We ran r2SCAN+SOC on conduction electrons in KTlCl₄ [I4₁/a] and found that its 900 K Seebeck coefficient when doped to 1e+18 carriers per cubic centimeter is -619 μV K⁻¹, its 900 K Seebeck coefficient when doped to 1e+19 carriers per cubic centimeter is -422 μV K⁻¹, its 900 K Seebeck coefficient when doped to 1e+20 carriers per cubic centimeter is -233 μV K⁻¹ and its 900 K Seebeck coefficient when doped to 1e+21 carriers per cubic centimeter is -87 μV K⁻¹.

When SrMg₂Ga₂N₄ [Cm] is calculated with r2SCAN meta-GGA (remark: signs depend on the cell's orientation), the piezoelectric strain coefficient d31 is -3.2 pC/N, the piezoelectric strain coefficient d32 is -1.7 pC/N, the piezoelectric strain coefficient d33 is 5.2 pC/N and the piezoelectric strain coefficient d35 is -2.6 pC/N.